r2SCAN+rVV10 run on planar-constrained hexagonal h-Ga0.75Sc0.25N with 12.5% of the cations replaced by Y, σ = 0, single SQS configuration, Ga30Sc12Y6N48 finished: average volume per cation = 24.56 Å³, axial ratio c/a = 1.324
PBEsol + dilute-defect thermodynamics with r2SCAN vibrations run on intermetallic RhAl (#221), interstitial Al (Al(i)), two Al atoms sharing one Al site, pair axis roughly ∥ ⟨01-1⟩ (remark: not checked against measurements) finished: base-10 logarithm of the equilibrium number of defects per lattice site at 400 °C in the stoichiometric compound = -53.1, log10 of the equilibrium defect concentration per lattice site at 400 °C with 0.2 at.% excess Al = -47.0, log10 of the equilibrium defect concentration per lattice site at 400 °C with 0.2 at.% excess Rh = -59.0
HSE06 (relaxed in HSE06) run on amorphous indium gallium oxide (2:1 In:Ga) with one O replaced by F, O site, host d(O–In) = 2.12, 2.15, 2.24, 2.26 Å, E_F = E_CBM, μ = ½E(F2) and ½E(O2) (remark: a learned potential made the glass; not checked against measurements; one site in one model) finished: energy of formation for charge state +1 = -1.05 eV, energy of formation for charge state -1 = 0.98 eV
RPBE//rev-vdW-DF2 run on bond scission of adsorbed CH3CH(CH2)NC that gives CH3C(CH2)NC* and H* on nickel (111) finished: E_a from the adsorbed reactant = 0.82 eV
r2SCAN on HSE06 geometries run on alpha-quartz SiO2, Ge incorporated on the Si sublattice adjacent to interstitial F (Ge(Si)–F(i)), charge 0, spin 1/2, about C1 symmetry, nucleus: O with 2 Si at 1.60 to 1.63 Å, 2.45 Å from the atom with the most spin (remark: HSE06, which gave the structure, may spread the hole too far) finished: oxygen-17 quadrupole coupling constant (QCC) = -4.61 MHz, spin density integrated over the atom's Voronoi cell = 0.049 electrons
HSE06-D3(BJ)//r2SCAN+rVV10 run on otherwise hydrogen-covered germanium (110) surface, reaction Ge2H6(g) → Ge2H5* + H* (dissociative adsorption) at two bonded surface atoms (bare Ge and bare Ge), surface supercell of 1.36 nm² (remark: not checked against measurements) finished: adsorption energy of the reactant before it reacts (negative values mean binding) = -0.62 eV, energy of reaction, from isolated reactants to product = -2.02 eV
r2SCAN on r2SCAN+rVV10 geometries run on amorphous sp²-bonded BN, reaction B-N + NH3 → B-NH2 + H-N of one molecule with one B-N bond, lowest found in a search over such bonds (remark: the same calculation in r2SCAN+rVV10 missed its lab check on reaction energies; the glass is a bond-switching model) finished: reaction energy relative to the gas-phase molecule and the pristine glass (negative = exothermic) = -2.52 eV
LAK on r2SCAN geometries run on amorphous multicomponent oxide with In, Ga and Zn cations in a mole ratio of 1:3:2, O atom (neighbours Zn at 1.93 Å (which has 4 O), Zn at 2.05 Å (4 O), In at 2.07 Å (4 O), Zn at 2.39 Å (5 O); 2.74 Å from the defect) at interstitial H (charge 0; as H on metal; nearest metals In at 2.2 Å, Ga at 2.7 Å, Ga at 2.9 Å, Zn at 3.0 Å and Zn at 3.0 Å) (remark: a learned potential made the glass; this form is never the stable one in HSE06) finished: isotropic component of the ¹⁷O hyperfine tensor = -10.6 MHz, smallest-magnitude ¹⁷O A-tensor principal component = 1.4 MHz, principal value of A(¹⁷O) with the second-largest magnitude = 1.5 MHz, ¹⁷O hyperfine tensor eigenvalue of greatest magnitude = -34.6 MHz
ωB97M-V/SMD//B3LYP-D4 run on Si-O bond cleavage in SiH3-OH by HF2⁻ in aqueous solution, microsolvated by 3 extra waters, 1 mol/L etchant, associative route (remark: this method missed its lab check; the change with temperature is unreliable) finished: Gibbs free energy barrier at 80 °C (largest rise from the reactants or any preceding minimum) = 67.1 kJ/mol, decadic logarithm of the Eyring–Polanyi rate per bond in s⁻¹ at 80 °C with etchant at 1 mol dm⁻³ = 2.9
CCSD(T)//ωB97X-D3(BJ) run on gas-phase ion-pair formation e⁻ + AlH2(OSiMe3) → AlH(OSiMe3)⁺ (rearranged) + H⁻ + e⁻ (remark: not checked against measurements) finished: thermodynamic threshold energy at 0 K = 9.39 eV
r2SCAN with semicore states run on InGaZnO4 in the amorphous state, Zn atom (bonded to 4 O at 1.91 to 2.13 Å), quenched sample no. 2, free of defects (remark: such values missed their lab check; a learned potential made the glass) finished: ⁶⁷Zn quadrupolar coupling constant C_Q = 34.0 MHz
transition-state theory on rev-vdW-DF2//r2SCAN+rVV10 run on H-covered Si(001)-(2×1) with rebonded SB step edges, apart from the reacting sites, reaction Si3H8(g) → SiH(SiH3)2* + H* (dissociative adsorption) at the two atoms of the upper terrace's last dimer (bare Si and bare Si), surface supercell of 4.73 nm² (remark: r2SCAN+rVV10 missed its lab check on barriers) finished: common logarithm of the rate constant in s⁻¹ for the adsorbed reactant to cross the barrier at 800 °C = 11.0, common logarithm of the rate constant in s⁻¹ for the adsorbed reactant to cross the barrier at 1000 °C = 11.2
ωB97M-V//ωB97X-D3(BJ) run on gaseous WOI, name: iodooxotungsten (remark: not checked against measurements; probably a little low, as the bonds to iodine come out too short) finished: EA_v = 1.89 eV
rev-vdW-DF2 run on SiCl2F2 adsorbed on Si-terminated Mo5Si3(110) finished: F–Si bond distance in the adsorbate = 1.58 angstrom, Si–Cl bond distance in the adsorbate = 2.02 angstrom
harmonic transition-state theory on r2SCAN+rVV10//rev-vdW-DF2 run on the reaction B2* → 2 B* on Si-terminated tetragonal WSi2(112) (remark: the same calculation in rev-vdW-DF2 missed its lab check on barriers; the surface itself rearranges; the barrier may be too low, as DFT didn't follow the whole path) finished: 200 °C forward rate constant, log10(k/s⁻¹) = -5.0, 300 °C forward rate constant, log10(k/s⁻¹) = -1.8, 400 °C forward rate constant, log10(k/s⁻¹) = 0.4
ωB97M(2)//PBE0-D3(BJ) run on the gas-phase reaction BH2I → BI + H2 (remark: not checked against measurements) finished: ΔH_r(T = 298 K) = 293.5 kJ/mol